Simulation summary

r2SCAN on r2SCAN+rVV10 geometries predicts that a free-standing (111) film of 6 cation layers cut from monoclinic (P21/c) Hf0.5Zr0.5O2 (Hf and Zr in alternate planes, bare, doped with 2 N for O and 1 O vacancy per 49 Å² cell, dopants in the second cation layer) (remark: not checked against measurements; includes a lasting rearrangement of the host) has an E_sol (NH₃ in, H₂O out) of 2.862 eV per N and a doping-induced change in the vacuum level difference (dopant-side surface minus opposite surface) of -0.72 eV.
one-shot HSE06 on r2SCAN+rVV10 orbitals and geometries predicts that an unsupported (111) nanosheet comprising 6 cationic layers of m-HfO₂ (P21/c) (bare, doped with 2 N for O and 1 O vacancy per 49 Å² cell, dopants in the second cation layer) (remark: not checked against measurements; includes a lasting rearrangement of the host; includes a move of the O vacancy to the surface) has an E_sol (NH₃ in, H₂O out) of 2.674 eV per N.
r2SCAN+rVV10 gives an unsupported (001) nanosheet comprising 6 cationic layers of m-ZrO₂ (P21/c) (2×1 cell, bare, doped with 1 N for O and 1 F for O per 54 Å² cell, dopants in the outermost cation layer) (remark: not checked against measurements) a N substitution energy, HF and NH₃ consumed and H₂O produced of 1.024 eV per N and a doping-induced change in the vacuum level difference (dopant-side surface minus opposite surface) of -0.29 eV.